First-principles data

PBEsol run on ordered Pb₂GeTe₀.₅Se₂.₅ (C2/m) (remark: doubtful: the cell and its end members may not have kept one structure) finished: alloy formation enthalpy from the Immm parent compounds Pb₂GeTe₃ and Pb₂GeSe₃ = 3.254 meV per atom